Compound  Symmetry  System  Theory  Remark  Result
InAl$_5$SbAs$_5$  Pmm2  -  r2SCAN meta-GGA  -  hole mass (harmonic mean over directions) 0.370 m_e
Ba$_5$BiSbO$_2$  Cm  -  DFT (PBEsol)  -  hole mass (harmonic mean over directions) 1.098 m_e; energy of mixing from Ba5Bi2O2 and Ba5Sb2O2 in the C2/m structure 0.475 meV/atom
GaVO4  C2/m  -  r2SCAN+D3(BJ)-ATM  -  hole mass (harmonic mean over directions) 2.051 m_e
Ag$_3$Ga$_2$AlSeS$_5$  P1  -  DFT (PBEsol)  -  hole mass (harmonic mean over directions) 0.414 m_e; energy of mixing from Ag3Ga2AlSe6 and Ag3Ga2AlS6 in the I-4 structure 4.841 meV/atom
ScInN2  Pmc21  -  DFT-LDA  -  hole mass (harmonic mean over directions) 1.629 m_e
Sc$_7$Ga$_5$Ge$_6$O$_{30}$  P1  -  r2SCAN meta-GGA  doubtful  hole mass (harmonic mean over directions) 3.048 m_e
Zr$_3$S$_2$Se$_4$  C2/m  isolated sheet, 1 layer  rVV10  -  hole mass (harmonic mean over directions) 0.192 m_e
Al$_5$P$_2$AsSb$_2$  Imm2  -  DFT (PBEsol)  -  hole mass (harmonic mean over directions) 0.313 m_e
Zr$_2$Pt$_3$Se$_{10}$  C2/m  isolated sheet, 1 layer  r2SCAN+rVV10  -  hole mass (harmonic mean over directions) 0.806 m_e
Al$_3$As$_2$Sb  Pmn2$_1$  -  DFT-LDA  -  hole mass (harmonic mean over directions) 0.306 m_e
ScAsTe  Pnma  -  MS1  doubtful: the gap is so narrow that the bands may be inverted  hole mass (harmonic mean over directions) 0.341 m_e
BrI  Cmcm  -  TASK  -  hole mass (harmonic mean over directions) 1.400 m_e